{"formula": "4H-SiC", "sg": "P63mc", "case": "O hopping between interstitial positions, path: the lowest for long-range travel within one plane, charge 0", "xc": "HSE06", "remark": "a rival form or path lies close; not checked against measurements", "migration volume (positive if pressure raises the barrier) [Å³]": 0.3, "slope of the migration barrier with tensile biaxial strain in the (001) plane [meV/%]": -306, "slope of the migration barrier with tensile strain under uniaxial stress along [100] (minimum over orientations) [meV/%]": -147, "slope of the migration barrier with tensile strain under uniaxial stress along [100] (maximum over orientations) [meV/%]": -109}
{"formula": "α′-Ag3In", "case": "r2SCAN lattice parameters and atomic positions", "xc": "r2SCAN with spin–orbit coupling + Boltzmann transport with a constant mean free path", "remark": "the same calculation in r2SCAN missed its lab check", "ordinary weak-field Hall coefficient at 295 K (negative if electron-like) [×10⁻¹⁰ m³/C]": -0.041}
{"formula": "gaseous PdI2", "case": "name: palladium diiodide", "xc": "CCSD(T)//ωB97X-D3(BJ)", "remark": "not checked against measurements; probably a little low, as the bonds to iodine come out too short", "vertical electron affinity [eV]": 2.36, "anion vertical detachment energy [eV]": 4.23}
{"formula": "diamond cubic Si", "case": "(Pt_Si–H_i) defect complex, charge 0, spin 1/2, about Cs symmetry, nucleus: Si with 4 Si at 2.35 to 2.36 Å, 3.95 Å from the atom with the most spin, mean of 2 alike", "xc": "r2SCAN on HSE06 geometries", "net spin on the atom (in its Voronoi cell) [electrons]": 0.022}